DFT results

| Compound | Symmetry | Case | Functional | Remark | Atomic volume [Å3/atom] |
|---|---|---|---|---|---|
| Sn₃PtS₄Se₂Te₂ | #1 | - | rVV10 | - | 25.6 |
| AgCd2InSe4 | I-42m | - | GGA-PBEsol | - | 27.7 |
| BaSrGa₂Si₂ | #99 | - | r2SCAN+SOC | - | 26.5 |
| Li2CaMg3Au6 | Cmmm | - | GGA-PBEsol | doubtful: it relaxed to a cell whose proportions differ from the given one's by over 8% | 17.6 |
| PbCd₃Se₄ | #121 | - | LDA | - | 29.4 |
| CaMgZn₂Cd | #119 | - | GGA-PBEsol | - | 21.2 |
| TiNbMo₂ | #225 | - | LDA | - | 15.5 |
| CaZr₂TeO₈ | #65 | +1.5% biaxial strain in the (001) plane | GGA-PBEsol | - | 13.0 |